First-principles data

r2SCAN meta-GGA predicts that orthorhombic CsLiMo3O10 (space group Pnma) has an average Cs Bader charge of 0.93 e, an average Li Bader charge of 0.91 e, an average Mo Bader charge of 2.80 e and an average O Bader charge of -1.02 e.
r²SCAN+U gives tetragonal potassium manganese trifluoride (space group I4/mcm) an average K Bader charge of 0.90 e, an average Mn Bader charge of 1.64 e and an average F Bader charge of -0.85 e.